Computed values

Within HSEsol, V6Nb [R-3, rhombohedral] (remark: doubtful: it relaxed to a cell whose proportions differ from the given one's by over 8%) is found to have a mean density of states in a window of roughly ±0.2 eV centred on EF of 0.944 states/eV per atom.

Within r²SCAN+SOC, CsHTe3 [P2_1, monoclinic] is found to have a formation energy of -0.39 eV atom⁻¹.

Within DFT (LDA), Y3PtAg2 [P4/mmm, tetragonal] is found to have a mean density of states in a window of roughly ±0.4 eV centred on EF of 0.746 states/eV per atom.

Cu3Ag [P-6m2, hexagonal] was studied in DFT-PBEsol, where its mean density of states in a window of roughly ±0.2 eV centred on EF equals 0.315 states/eV per atom, its average band velocity magnitude at EF equals 10.40 10⁵ m/s, its G_Hill equals 47.30 GPa, its Young's modulus (Voigt–Reuss–Hill average) equals 128.3 GPa, its C11 equals 224.3 GPa and its C12 equals 134.0 GPa.

Ag2Si [R-3m, rhombohedral] was studied in DFT-r2SCAN, where its mean atomic volume equals 17.4 Å³ per atom.

Within r²SCAN+D3(BJ), SrMgAsI [R-3m] is found to have a hole effective mass mh* harmonically averaged over directions of 0.556 mₑ.

RbLiCdTe2 [I-4m2, tetragonal] was studied in DFT-PBEsol, where its electron band mass equals 0.15 mₑ.

CoPdGe4 [R-3m, rhombohedral] (-1% isotropic strain within the (0001) plane) was studied in DFT-r2SCAN, where its lattice parameter along the a axis equals 4.000 angstrom, its lattice constant c equals 21.18 angstrom, its mass density equals 7.739 g/cm3, its mean distance to the closest neighbouring atom equals 2.445 angstrom, its shortest Co–X distance (X in the first shell) equals 2.398 angstrom and its maximum first-shell bond length around cobalt equals 2.452 angstrom.

ZrTiTe6 [Pm] was studied in r²SCAN+D3(BJ), where its formation energy equals -0.71 eV atom⁻¹.

Within DFT-HSE06, YAgSSe [Cmm2, orthorhombic] (uniaxial [010] strain of +2.25%) is found to have a calculated smallest valence-to-conduction band gap at the same k-point of 1.825 eV.

NaRhSe2 [R3m, rhombohedral] was studied in DFT-PBEsol (remark: doubtful), where its static εr equals 19.2.

Within PET-OMat-S (machine-learned potential), MgRuIrGe [F-43m, cubic] is found to have a G_Hill of 83.48 GPa, a Young's modulus (Voigt–Reuss–Hill average) of 218.0 GPa, a C11 of 310.5 GPa, a C12 of 125.6 GPa, a C44 of 77.98 GPa and a polycrystalline Poisson's ratio ν (Hill average) of 0.306.

Within vdW-DF-cx, FePd2Pt [P4/mmm, tetragonal] is found to have a mean density of states in a window of roughly ±0.4 eV centred on EF of 1.053 states/eV per atom, a spin polarization near EF of -45.24 % and a highest spin moment of any atom of 3.229 Bohr magnetons.

Within r²SCAN+rVV10, HPbSeCl [C2/m, monoclinic] (+3% isotropic strain within the (001) plane) is found to have a maximum first-shell bond length around lead of 2.923 angstrom and a strain perpendicular to the (001) plane of -4.344 %.

Al2BP2As [P3m1, trigonal] (-1.5% isotropic strain within the (10-10) plane) was studied in DFT-r2SCAN, where its elastic strain energy equals 5.886 meV atom⁻¹ and its half-trace of the in-plane stress tensor (compression negative) equals -3.454 GPa.

Within DFT-r2SCAN, Ca2InPN4 [Pmn21] (remark: doubtful) is found to have a static εr of 11.2.